Computed values

[HSE06 ΔSCF] Al2O3 on Ga-terminated GaSb(001), Ga atom (bonded to 1 H at 1.54 Å, 1 O at 1.86 Å and 2 Sb at 2.72 to 2.77 Å; 0.2 Å into the GaSb from the interface) in a stack (remark: atoms' shifts narrowly missed their lab check; one small model of the interface): Ga 2p CLS vs. mean BE inside GaSb = 0.07 eV
[r2SCAN ΔSCF] am-Ga₂O₃, Ga atom (neighbours O at 1.80, 1.82, 1.82 and 1.88 Å; nearest metal Ga at 2.89 Å; 2.51 Å from the defect) at interstitial H (charge +1; as a hydroxyl; nearest metals Ga at 2.5 Å, Ga at 2.5 Å, Ga at 2.8 Å, Ga at 2.9 Å and Ga at 3.2 Å) (remark: not checked against measurements; a learned potential made the glass; includes a lasting rearrangement of the glass; without the cell's charged background, about 0.2 eV higher per unit of positive charge): Ga 2p chemical shift in binding energy, referenced to the average of all Ga sites in the defect-free film = 0.49 eV
[HSE06 ΔSCF] Al₂SiO₅ film on the GaN(0001) substrate, Ga atom (bonded to 3 N at 1.89 to 1.91 Å and 1 Cl at 2.40 Å; bonded to the added Cl; 1.2 Å into the GaN from the interface at the Ga face (0001) of GaN) at a Ga dangling bond (backed by three N) with added Cl (charge +2; at the interface at the Ga face (0001) of GaN) in a stack (remark: atoms' shifts narrowly missed their lab check; one small model of the interface; includes a wider rearrangement of the stack; atoms move off their sites): Ga 2p core-level shift (CLS) referenced to the same atom in the defect-free cell = 1.55 eV
[r2SCAN ΔSCF] amorphous Ga-Zn oxide (Ga:Zn = 1:2), Ga atom (neighbours O at 1.87, 1.89 and 1.91 Å; H at 1.52 Å; nearest metal Zn at 2.87 Å; 1.52 Å from the defect) at interstitial H (charge -1; as H on metal; nearest metals Ga at 1.5 Å, Ga at 2.6 Å, Zn at 2.9 Å, Zn at 3.0 Å and Ga at 3.1 Å) (remark: not checked against measurements; a learned potential made the glass; usually not the lowest form at this charge; includes a lasting rearrangement of the glass; without the cell's charged background, about 0.2 eV higher per unit of positive charge): Ga 2p chemical shift in binding energy, referenced to the average of all Ga sites in the defect-free film = -0.13 eV
[HSE06 ΔSCF on r2SCAN geometries] CuAu-I ordered InGaAs₂, Pd substituting for Ga, In and Ga in alternate (001) planes (the real alloy is mostly random), charge -1, atom: Ga with 4 As at 2.42 to 2.49 Å, 4.3 Å from the defect (remark: such values missed their lab check, which had only other elements; one k-point can split like atoms by about 0.3 eV): binding-energy shift of the Ga 2p photoemission peak from its position in the defect-free material = -0.40 eV
[LAK ΔSCF on r2SCAN geometries] amorphous In-Ga-Zn-O (In:Ga:Zn = 1:1:4), Ga atom (neighbours O at 1.81, 1.82, 1.85 and 1.87 Å; nearest metal Zn at 3.10 Å), defect-free quenched configuration #6 (remark: not checked against measurements; a learned potential made the glass): Ga 2p chemical shift in binding energy, referenced to the average of all Ga sites in the defect-free film = -0.41 eV
[r2SCAN ΔSCF] amorphous In-Ga-Zn-O (In:Ga:Zn = 3:2:1), Ga atom (with a share of the trapped electrons; neighbours O at 1.90, 1.92 and 1.98 Å; nearest metal In at 2.69 Å; 2.34 Å from the defect) at interstitial H (charge -1; as a hydroxyl; nearest metals Ga at 2.3 Å, In at 2.5 Å, Ga at 2.5 Å, In at 2.6 Å and In at 2.9 Å) (remark: not checked against measurements; a learned potential made the glass; metals trap two of the electrons, and in HSE06 such forms are almost never as stable as charge +1; includes a lasting rearrangement of the glass; without the cell's charged background, about 0.2 eV higher per unit of positive charge): Ga 2p chemical shift in binding energy, referenced to the average of all Ga sites in the defect-free film = -0.42 eV
[LAK ΔSCF on r2SCAN geometries] a-InGaO (In:Ga = 1:1), Ga atom (neighbours O at 1.84, 1.89, 1.91 and 2.24 Å; H at 1.66 Å; nearest metal Ga at 2.98 Å; 1.66 Å from the defect) at an O vacancy holding one H (charge +1; as H on metal; the missing O was bonded to 2 In and 1 Ga; nearest metals Ga at 1.7 Å, In at 2.2 Å, In at 2.3 Å, In at 3.6 Å and In at 3.7 Å) (remark: not checked against measurements; a learned potential made the glass; without the cell's charged background, about 0.2 eV higher per unit of positive charge): Ga 2p chemical shift in binding energy, referenced to the average of all Ga sites in the defect-free film = 0.06 eV